Mg₂Zr₃O₈(0001) surface (space group P6₃mc) was studied in r2SCAN meta-GGA (remark: may be polar), where its surface energy equals 1.0 J/m². ordered Mg₀.₅Cd₀.₂₅Zn₀.₂₅S(102) surface (space group I-42m) was studied in r2SCAN+rVV10, where its surface energy equals 0.7 J/m². Within r2SCAN meta-GGA, BaGa₄O₇(111) surface (space group C2/c) (remark: perhaps lowered by a distortion) is found to have a surface energy of 1.1 J/m². CaCu₃Mn₂Ru₂O₁₂(100) surface (space group C2/m) was studied in r2SCAN meta-GGA, where its surface energy equals 1.4 J/m². Sc₃ZnC(310) surface (space group Pm-3m) was studied in r2SCAN meta-GGA, where its surface energy equals 1.6 J/m². Within r2SCAN meta-GGA, HfZr₂N(021) surface (space group Cmc2₁) is found to have a surface energy of 2.2 J/m². Fe₇Ge(110) surface (space group Fm-3m) was studied in r2SCAN meta-GGA, where its surface energy equals 2.2 J/m². Within r2SCAN meta-GGA, HfNb₂Mo(114) surface (space group Immm) is found to have a surface energy of 2.5 J/m². Within r2SCAN+rVV10, Cu₂ZnSnTe₂Se₂(111) surface (space group C2) is found to have a surface energy of 0.5 J/m². Within r2SCAN meta-GGA, CsZnGaF₆(121) surface (space group Imma) is found to have a surface energy of 0.6 J/m². The (110) surface of ZnBeO2 (space group Pna21) was studied in r2SCAN+rVV10, where its surface energy equals 1.6 J/m². Ca₂FeTaO₆(12-1) surface (space group P2₁/m) was studied in r2SCAN meta-GGA, where its surface energy equals 1.1 J/m².